formula  space group  system  functional  remark  result
an interstitial O2 molecule in amorphous Ga-Zn oxide (Ga:Zn = 1:2)  -  mean over sites beside voids  HSE06 (relaxed in HSE06)  a learned potential made the glass; not checked against measurements, and a related check on crystals missed  transition level below conduction band (0/-2) 0.72 eV; transition level below conduction band (0/-1) 0.75 eV; transition level below conduction band (-1/-2) 0.69 eV
hydrogen interstitial (H_i) in a-In-Si-Zn-O with In:Si:Zn = 3:1:2  -  averaged across sites  HSE06  a learned potential made the glass; not checked against measurements; the RPA puts such levels lower in energy  transition level below conduction band (+1/-1, counting only the hydride at -1) -0.81 eV
oxygen interstitial (O_i) in a-In-Ga-Zn-O with In:Ga:Zn = 1:4:1  -  site hosting a peroxo group at defect charge 0, one O having Ga neighbors at 1.92 and 1.95 Å, its partner Ga at 2.03 Å and Zn at 2.06 Å  r²SCAN  a learned potential made the glass; not checked against measurements, and a related check on crystals missed; a single hole may be bound too weakly; one site in one model; includes a lasting rearrangement of the glass  transition level below conduction band (0/-1) 0.72 eV; transition level below conduction band (-1/-2) 1.24 eV; transition level above valence band (-1/-2) 0.65 eV
fluorine substituting for oxygen in amorphous gallium zinc oxide with Ga:Zn = 2:1  -  in place of an O atom that had two Ga neighbors at 1.81 and 1.88 Å and one Zn neighbor at 1.99 Å  HSE06 (relaxed in HSE06)  a learned potential made the glass; not checked against measurements; one site in one model; one of its charges may have a lower form; includes a lasting rearrangement of the glass  transition level below conduction band (+1/-1) -0.09 eV
fluorine substituting for oxygen in amorphous gallium zinc oxide with Ga:Zn = 1:1  -  in place of an O atom that had two Ga neighbors at 1.84 and 1.89 Å and one Zn neighbor at 1.91 Å  HSE06 (relaxed in HSE06)  a learned potential made the glass; not checked against measurements; one site in one model; one of its charges may have a lower form; includes a lasting rearrangement of the glass  transition level below conduction band (+1/-1) -0.11 eV
interstitial H in amorphous In2O3 (in cells of 150 atoms)  -  150-atom sample no. 6  HSE06  a learned potential made the glass; not checked against measurements; the RPA puts such levels lower in energy; the trap may ionise in a larger cell  transition level below conduction band (+1/-1, between each charge's most stable site) -0.98 eV
B-Nb2O5  C2/c  interstitial B  DD-RSH-CAM  a lower state may be missing; this method missed its lab check  transition level below conduction band (+3/+2) 0.99 eV; transition level below conduction band (+2/+1) 0.61 eV
ferroelectric LiNbO3  R3c  Mg on Li's site  HSE06  the host's gap is unsure; this method missed its lab check  transition level below conduction band (+1/0) 0.41 eV
oxygen interstitial (O_i) in a-In-Ga-Zn-O with In:Ga:Zn = 1:3:6  -  at a site where it relaxes in charge state 0 to a peroxide ion, with O–Zn bonds of 1.96 and 1.98 Å on one O and 2.01 and 2.07 Å on the other  r²SCAN  a learned potential made the glass; not checked against measurements, and a related check on crystals missed; a single hole may be bound too weakly; one site in one model; includes a lasting rearrangement of the glass  transition level below conduction band (0/-1) 1.07 eV; transition level above valence band (0/-1) 0.48 eV
oxygen interstitial (O_i) in a-InGaZnO4 quenched at a rate of 3 K/ps  -  at a site where it rests at charge 0 as a peroxide ion, with O bonded to Ga at 2.01 Å, In at 2.19 Å, In at 2.30 Å, and O bonded to Zn at 1.96 Å, In at 2.42 Å  DD-PBE0  a learned potential made the glass; not checked against measurements, and a related check on crystals missed; a single hole may be bound too weakly; one site in one model  transition level below conduction band (0/-1) 1.07 eV; transition level below conduction band (-1/-2) 1.49 eV; transition level above valence band (0/-1) 2.51 eV; transition level above valence band (-1/-2) 2.09 eV
a-InGaZnO (In:Ga:Zn = 2:1:2) with one O atom replaced by F  -  parent site O, CN = 3: Ga (1.90 Å), In (2.04 Å), In (2.11 Å)  HISS  a learned potential made the glass; not checked against measurements; one site in one model; one of its charges may have a lower form  transition level below conduction band (+1/-1) -0.69 eV
interstitial O2 molecule in amorphous In-Ga-Zn oxide (In:Ga:Zn = 5:1:3)  -  void-adjacent site average  r²SCAN  a learned potential made the glass; not checked against measurements, and a related check on crystals missed  transition level below conduction band (0/-2) 0.15 eV; transition level below conduction band (0/-1) 0.33 eV